First-principles data

formula  space group  system  method  remark  ²⁹Si isotropic hyperfine coupling constant [MHz]  A_dip(²⁹Si) (A∥ = A_iso + 2A_dip) [MHz]
4H-SiC  P6_3mc, hexagonal  complex formed by an aluminum dopant on a silicon site and a magnesium dopant on a silicon site (AlSi–MgSi), 4H polytype, charge 0, spin 3/2, on the hexagonal site of Si and the quasi-cubic site of Si, about Cs symmetry, nucleus: Si with 4 C at 1.85 to 1.89 Å, 3.84 Å from the atom with the most spin, mean of 4 alike  DD-PBE0 on HSE06 geometries  the isotropic part lacks core polarization  8.51  -0.42